Calculated properties

When the (010) surface of SrPt2InSb (space group P21/m) (9.0 Å film) is calculated with hybrid DFT (HSE06), the work function is 3.83 eV.
When a (001) slab of monoclinic Pt₇Ag₄ (space group C2/m, No. 12) (13.4 Å film) is calculated with r2SCAN+SOC, the work function is 5.44 eV.
When a (11-20) slab of trigonal Ir₂Rh₇ (space group P-31m, No. 162) (4.6 Å film) is calculated with DFT (r2SCAN), the work function is 5.08 eV.
We ran hybrid DFT (HSE06) on a film with its surfaces parallel to the (110) planes of HfTi₂Se (about 10 Å thick (on the ordered crystal's own axes), with Mn for the outermost Ti) (remark: doubtful: this k-mesh is coarse for a metal) and found that its work function is 4.01 eV.
When a (110) slab of tetragonal ordered Sr₀.₅Ca₀.₅Ag (space group P4/mmm, No. 123) (5.3 Å film) is calculated with DFT (PBEsol), the work function is 2.52 eV.
We ran DFT (PBEsol) on a (100) slab of tetragonal HfTa₂N (space group P4/nmm, No. 129) (6.5 Å film) and found that its work function is 3.84 eV.
We ran r2SCAN+SOC on a (010) slab of monoclinic BaCaZn (space group C2/m, No. 12) (6.7 Å film) and found that its work function is 2.45 eV.
We ran HISS on a (110) slab of tetragonal HfTiAuCu (space group P4mm, No. 99) (6.9 Å film) and found that its work function is 4.50 eV.
We ran DFT (PBEsol) on a (100) slab of orthorhombic InGa₂N₂As (space group Imm2, No. 44) (5.2 Å film) and found that its work function is 4.49 eV.
We ran r2SCAN+rVV10 on a (110) slab of tetragonal V₄CrMn (space group P4/mmm, No. 123) (6.1 Å film) and found that its work function is 4.91 eV.
When an As_S center (site 2 of 2) in a sheet of Mo₂S₂SeTe (8.33% As) is calculated with r2SCAN+rVV10 (remark: doubtful), the work function is 5.19 eV.
When the (100) surface of NbWMo4 (space group Cmm2) (9.5 Å film) is calculated with r2SCAN+SOC, the work function is 4.01 eV.
When a (110) slab of tetragonal MnFe₂PdNi₂ (space group P4/mmm, No. 123) (7.4 Å film) is calculated with r2SCAN+rVV10, the work function is 4.63 eV.
We ran hybrid DFT (HSE06) on a film with its surfaces parallel to the (100) planes of Ta₂WMo₆ (about 12 Å thick (on the ordered crystal's own axes)) and found that its work function is 3.89 eV.
We ran HSE03 on a (10-10) slab of trigonal Zr₈NO₂ (space group P-3m1, No. 164) (11.7 Å film) and found that its work function is 3.13 eV.
When a (110) slab of monoclinic Ag₈In₃ (space group C2/m, No. 12) (3.7 Å film) is calculated with DFT (PBEsol), the work function is 4.20 eV.
When the (100) surface of AgCu2Al4 (space group I4mm) (6.9 Å film) is calculated with HSEsol (remark: doubtful: the cell's symmetry or starting geometry may have kept it from a lower structure), the work function is 4.00 eV.
We ran DFT (PBEsol) on a (110) slab of tetragonal WNi₂Cu (space group P4/mmm, No. 123) (3.8 Å film) and found that its work function is 4.75 eV.
We ran hybrid DFT (HSE06) on a (111) slab of cubic EuPd₃ (space group Pm-3m, No. 221) (9.5 Å film) and found that its work function is 3.37 eV.
When a film with its surfaces parallel to the (010) planes of Ag₅Cu (about 8 Å thick ({11-20} on the underlying hexagonal axes), with Zn for the outermost Ag) is calculated with BEEF-vdW, the work function is 4.33 eV.
When a (110) slab of tetragonal HfPdCu (space group I4mm, No. 107) (14.3 Å film) is calculated with BLYP, the work function is 3.59 eV.
When a Se_S⁰ center (site 2 of 3) in a sheet of NbWS₃Se (36-atom cell) is calculated with DFT (r2SCAN) (remark: doubtful), the work function is 5.94 eV.
When a (110) slab of tetragonal Ta₂NbWC₄ (space group P4mm, No. 99) (8.8 Å film) is calculated with hybrid DFT (HSE06), the work function is 3.68 eV.
When the (100) surface of BaMgAg (space group I4/mmm) (4.7 Å film) is calculated with r2SCAN+SOC, the work function is 2.50 eV.
We ran DFT (LDA) on a (010) slab of monoclinic Y₅HfP₆ (space group C2/m, No. 12) (5.9 Å film) and found that its work function is 3.61 eV.
We ran hybrid DFT (HSE06) on a film with its surfaces parallel to the (110) planes of SrSc₄Zn₅ (about 7 Å thick (on the ordered crystal's own axes), with Ba for the outermost Sr) and found that its work function is 3.38 eV.
When a V_Sc⁰ center in a sheet of Sc₂CF₂ (35-atom cell) is calculated with DFT (PBEsol) (remark: doubtful), the work function is 5.71 eV.
When a (100) film of SrMg2PtGa (about 9 Å thick) is calculated with DFT (PBEsol), the work function is 3.43 eV.
We ran DFT (r2SCAN) on a film with its surfaces parallel to the (010) planes of In₅Ge (about 8 Å thick, with Ga for the outermost In) and found that its work function is 4.20 eV.
When the (110) surface of HfZr4Ag (space group P4/mmm) (8.8 Å film) is calculated with DFT (r2SCAN), the work function is 3.83 eV.
We ran DFT (PBEsol) on a (11-20) slab of rhombohedral Y₂Ga₂Se (space group R-3m, No. 166) (8.2 Å film) and found that its work function is 3.79 eV.
When a (11-20) slab of trigonal Pt₂NiAgAl₆ (space group P3m1, No. 156) (4.2 Å film) is calculated with DFT (r2SCAN), the work function is 4.66 eV.